DFT results

compound	case	functional	remark	log10 of the prefactor of the reaction from the adsorbed state in s⁻¹ (250 °C)	log10 of the rate constant of the reaction from the adsorbed state in s⁻¹ (250 °C)
clean (100) surface of TiN	reaction [C4H10O3P]* + Mo(PhEt)2 → [C4H10O3P]Mo(PhEt)* + PhEt (Mo(PhEt)2 = bis(ethylbenzene)molybdenum) at a full inhibitor layer of butylphosphonic acid (bound by BuPO3H2 → PC4H10O3* + ½ H2; 5.6 per nm²), 1.78 nm² slab cell, gas phase at 10 Pa	transition-state theory on r2SCAN+rVV10	not checked against measurements; from a constrained structure, not a true saddle; with estimated vibrations	12.8	-69.4
a-Al2O3 (7.2 OH/nm²)	reaction Ru(tmm)(CO)3 → Ru(tmm)(CO)2* + CO (Ru(tmm)(CO)3 = tricarbonyl(trimethylenemethane)ruthenium) at a full inhibitor layer of acetylacetone (enol) (bound by Hacac + OH* → C5H7O2* + H2O; 3.6 per nm²), 1.11 nm² slab cell, gas phase at 10 Pa	transition-state theory on r2SCAN+rVV10	not checked against measurements; a higher saddle may lie on the way; a surface atom is drawn up, over an unknown barrier; an unconfirmed saddle; one patch of a glass that a learned potential made; the slab has a lower form; with estimated vibrations	13.4	-13.2
bare (0001) face of ruthenium	reaction Ru(EtCp)(NC4H4) → Ru(EtCp)* + NC4H4* (Ru(EtCp)(NC4H4) = (ethylcyclopentadienyl)(pyrrolyl)ruthenium) at a full inhibitor layer of bis(dimethylamino)dimethylsilane (bound by SiMe2(NMe2)2 → SiC6H17N2* + ½ H2; 1.9 per nm²), 1.57 nm² slab cell, gas phase at 10 Pa	transition-state theory on r2SCAN+rVV10	not checked against measurements; from a constrained structure, not a true saddle; the inhibitors move aside, over an unknown barrier; the top may be a constrained point on the way into the layer; with estimated vibrations	12.6	-2.4
amorphous SiO2 with 4.1 OH per nm²	reaction [C4H12NSi]* + Mo(C6H6)2 → [C4H12NSi]Mo(C6H6)* + C6H6 at a full inhibitor layer of bis(dimethylamino)dimethylsilane (bound by SiMe2(NMe2)2 + H* → SiC4H12N* + C2H7N; 2.1 per nm²), less one molecule per cell,, 1.45 nm² cell, gas at 10 Pa	transition-state theory on r2SCAN+rVV10	not checked against measurements; from a constrained structure, not a true saddle; one patch of a glass that a learned potential made; the reference layer relaxed to a lower form; the slab has a lower form; with estimated vibrations	12.0	-12.9